{"formula": "RbTl₃Ta₂S₂Br₁₀", "sg": "Pmm2, no. 25", "xc": "DFT (PBEsol)", "remark": "doubtful: the cell and its end members may not have kept one structure", "energy of mixing from Tl2TaSBr5 and Rb2TaSBr5 in the I4mm structure [meV/atom]": 1.163}